Calculated properties

Crystal & Space group & System & Theory & Result \\
\hline
rhombohedral Zn$_7$Se$_5$Te$_2$ & R3m & - & r²SCAN & softest optical mode frequency at q = 0 (negative if unstable) 26.68 cm-1; lattice thermal conductivity at 300 K, averaged over x, y and z 10.87 W m⁻¹ K⁻¹; κ$_L$ (⊥ c, 300 K) 11.57 W m⁻¹ K⁻¹; mean κ$_{lat}$ of the monoisotopic crystal at T = 300 K 11.36 W m⁻¹ K⁻¹ \\
orthorhombic ordered SrTe$_{0.25}$Se$_{0.75}$ & Pmmm & - & r2SCAN+D3(BJ) & softest optical mode frequency at q = 0 (negative if unstable) 60.28 cm-1; one-third of the trace of the high-frequency dielectric tensor 4.910; zero-frequency electronic refractive index (directional average) 2.216 \\
orthorhombic Pt$_2$Mo & Immm & -1% uniaxial strain along [010] & PET-OMAD-S (machine-learned potential) & softest optical mode frequency at q = 0 (negative if unstable) 109.5 cm-1 \\
TlMgInI2Br4 & C2 & on the lattice of TlCdInI2Br4 & PBEsol & softest optical mode frequency at q = 0 (negative if unstable) 25.21 cm-1; one-third of the trace of the high-frequency dielectric tensor 4.362; zero-frequency electronic refractive index (directional average) 2.088 \\